Calculated properties

1. NbRh2Hg (I4/mmm), +2% biaxial strain in the (001) plane: r²SCAN+SOC density of states within about 0.2 eV of the Fermi level 0.405 states/eV per atom, mean Fermi velocity 5.302 10⁵ m/s, energy relative to the unstrained cell 8.136 meV/atom, mean in-plane stress, positive in tension 3.893 GPa